Calculated properties

We ran DFT (r2SCAN) on Ir3PtGa4 (space group P4/mmm, No. 123) and found that its permittivity at 633 nm (ε1) is -2.7 and its permittivity at 633 nm (ε2) is 14.